Calculations on a (100) slab of barium cobalt germanide BaCo₂Ge₂ in #139 (4.0 Å thick) with PBEsol (remark: doubtful) yield a magnetic moment per atom of 0.15 Bohr magnetons per atom.
Calculations on a (101̄0) slab of manganese palladium sulfide MnPdS₂ in #166 (3.6 Å thick) with HSE06 yield a magnetic moment per atom of 0.80 Bohr magnetons per atom.
Calculations on Fe₆In₂SnPb₃ intermetallic in #44 with r²SCAN (remark: not the ground state) yield a magnetic moment per atom of 1.25 Bohr magnetons per atom.
Calculations on the (110) surface of CrMn2Si in Fm-3m (9.8 Å film) with r²SCAN (remark: doubtful) yield a magnetic moment per atom of 0.47 Bohr magnetons per atom.
With LDA, we obtain for a nanosheet of palladium copper bromide PdCuBr₆ in #12 (1-layer-thick film) a magnetic moment per atom of 0.00 Bohr magnetons per atom.
Calculations on the (0001) surface of VSn2 in P6222 (7.3 Å film) with HSE06 yield a magnetic moment per atom of 0.95 Bohr magnetons per atom.
With r²SCAN, we obtain for a (100) slab of titanium niobium oxide TiNbO₄ in #51 (5.8 Å thick) a magnetic moment per atom of 0.06 Bohr magnetons per atom.
With r2SCAN+rVV10, we obtain for a (112̄0) slab of CoPtCu₄ intermetallic in #164 (7.8 Å thick) a magnetic moment per atom of 0.29 Bohr magnetons per atom.
Calculations on a (110) slab of RhPd₄Ni₄ intermetallic in #139 (16.8 Å thick) with r²SCAN yield a magnetic moment per atom of 0.69 Bohr magnetons per atom.
With PBEsol+SOC, we obtain for CoPt₂ intermetallic in #141 a magnetic moment per atom of 0.81 Bohr magnetons per atom.
Calculations on MgCr₅Te₃Se₅ in #8 with optB88-vdW yield a magnetic moment per atom of 1.14 Bohr magnetons per atom.
With MS2, we obtain for FeCo₃Ga₂ intermetallic in #123 a magnetic moment per atom of 0.90 Bohr magnetons per atom.
Calculations on a nanosheet of hafnium vanadium telluride Hf₃VTe₈ in #166 (2-layer slab) with r2SCAN+D3(BJ) (remark: doubtful) yield a magnetic moment per atom of 0.14 Bohr magnetons per atom.
With HSE06, we obtain for the manganese germanide Mn₂Ge in #139 a magnetic moment per atom of 2.65 Bohr magnetons per atom.
Calculations on a (110) slab of Fe₆PtPdNi₂ intermetallic in #99 (3.7 Å thick) with r²SCAN yield a magnetic moment per atom of 2.13 Bohr magnetons per atom.
With HSE03, we obtain for a (110) slab of PdNi₄ intermetallic in #87 (8.0 Å thick) (remark: doubtful: the run may have ended in a false, metastable or unconverged electronic or spin state) a magnetic moment per atom of 0.79 Bohr magnetons per atom.
With r²SCAN, we obtain for a (101̄1) slab of CoAs₂O₆ in #162 (12.1 Å thick) (remark: not the ground state) a magnetic moment per atom of 0.33 Bohr magnetons per atom.
With r²SCAN, we obtain for a (110) slab of rubidium rhodium cobalt sulfide Rb₂RhCo₂S₄ in #69 (4.9 Å thick) a magnetic moment per atom of 0.56 Bohr magnetons per atom.
With r²SCAN, we obtain for a (110) slab of titanium vanadium gallium sulfide Ti₂V₂GaS₈ in #44 (9.7 Å thick) a magnetic moment per atom of 0.38 Bohr magnetons per atom.
Calculations on a (100) film of TiCo2Al2 (about 11 Å thick) with EV93 yield a magnetic moment per atom of 0.32 Bohr magnetons per atom.
With PBEsol, we obtain for MnFe₂Co₂ intermetallic in #69 a magnetic moment per atom of 1.71 Bohr magnetons per atom.
With r²SCAN, we obtain for the strontium ruthenium iron germanide SrRuFeGe₂ in #119 a magnetic moment per atom of 0.48 Bohr magnetons per atom.
With HSE06, we obtain for the indium manganese hafnium sulfide In₂MnHf₂S₆ in #12 a magnetic moment per atom of 0.45 Bohr magnetons per atom.
With GAM, we obtain for a (100) slab of Fe₃Pt₂Ni intermetallic in #12 (12.8 Å thick) a magnetic moment per atom of 1.75 Bohr magnetons per atom.
With optPBE-vdW, we obtain for a (112̄0) slab of sodium gadolinium selenide NaGdSe₂ in #166 (8.3 Å thick) a magnetic moment per atom of 1.75 Bohr magnetons per atom.
With r²SCAN, we obtain for Li2RuSnO6 in Pnn2 a magnetic moment per atom of 0.20 Bohr magnetons per atom.
Calculations on Mn₄Al₃Zn intermetallic in #229 with LDA yield a magnetic moment per atom of 1.00 Bohr magnetons per atom.
With r2SCAN+rVV10, we obtain for the (110) surface of CuMoO4 in Cmcm (14.4 Å film) a magnetic moment per atom of 0.28 Bohr magnetons per atom.
Calculations on Sr2MnO3F in P4/nmm with r2SCAN+rVV10 (remark: not the ground state) yield a magnetic moment per atom of 0.57 Bohr magnetons per atom.
Calculations on a (100) slab of MoFeRhNi intermetallic in #119 (9.1 Å thick) with r²SCAN (remark: doubtful) yield a magnetic moment per atom of 0.66 Bohr magnetons per atom.
With r2SCAN+rVV10, we obtain for a (001) slab of alpha-TeVO₄ (12.1 Å thick) a magnetic moment per atom of 0.17 Bohr magnetons per atom.
Calculations on a thin (001)-oriented layer of Co₂PtNi₂ intermetallic (~8 Å slab cut parallel to {110} of the tetragonal parent structure, with Pd occupying the outermost Co sites) with PBEsol yield a magnetic moment per atom of 0.76 Bohr magnetons per atom.